- tetragonal silicon disulfide (No. 122), ε_biax = +1.5% in the (001) plane: DFT (LDA) ε(0) 8.1
- HfTiS4, sheet, constrained to the HfTiSe4 lattice: DFT-r2SCAN mean nearest-neighbour (NN) spacing 2.492 Å, thickness d from the bottommost to the topmost atom 2.747 Å, mean distance between the sulfur site and the 3 closest atoms 2.521 Å
- BST50 (No. 160), ε_biax = -2% in the (0001) plane: PET-MAD-S 1.6 (machine-learned potential) total energy per atom referenced to zero strain 10.66 meV per atom, average in-plane stress (σ_xx + σ_yy)/2 (tensile > 0) -7.181 GPa
- Nb2TiC3 (No. 164): DFT-PBE theoretical density 6.851 g cm⁻³, mean nearest-neighbour (NN) spacing 2.211 Å, a-axis length 3.138 Å, unit cell dimension c 7.667 Å, mean distance between the niobium site and the 6 closest atoms 2.227 Å
- Ti2SnSiO8 (No. 47): DFT-r2SCAN hole eff. mass (directional harmonic avg.) 1.905 m_e
- Ce2ZrO6 (No. 164): BLYP+U (remark: doubtful) CBM effective mass 4.48 m_e
- Mo4SSeTe6 (P3m1), -1.6% biaxial strain in the (0001) plane: r²SCAN+rVV10 total energy per atom referenced to zero strain 7.126 meV per atom, average in-plane stress (σ_xx + σ_yy)/2 (tensile > 0) -2.939 GPa
- MoSbBr (No. 187), P = 3 GPa: PBE+D3(BJ) density of electronic states g(E) within roughly 0.2 eV on either side of the Fermi level 0.962 states/eV per atom
- Sc2GaN3 (No. 164): DFT-PBEsol volume per atom 10.6 A^3/atom
- AgI (Fm-3m), +0.8% biaxial strain in the (001) plane: HSE06@PBE computed lowest direct band-gap energy E_dir 3.520 eV; vs observed: unstrained AgI (wurtzite, P63mc): band gap 2.8 eV (300 K)
- HfZrGe2O8 (No. 12), +1.5% [010] uniaxial strain: DFT-PBEsol computed energy band gap 1.26 eV
- zirconium titanate (No. 12): DFT-r2SCAN E_form -3.47 eV/atom; vs observed: ZrTiO4 (Pbcn): formation enthalpy -2024.1 kJ/mol (298 K)